NaBa2Fe2N3 (C2/c) by MVS → maximum local spin moment 2.941 μB
CuW8 (I4/mmm) by PBEsol → average DOS within approximately ±0.2 eV of the Fermi level 0.756 states/eV per atom
AuAgO2 (R-3m) by SevenNet-l3i5 (machine-learned potential) → lowest ω_opt(Γ) (< 0 if imaginary) 75.21 cm⁻¹
SrO2 (I4/mmm), at 6 GPa by DD-RSH-CAM → calculated band gap 6.54 eV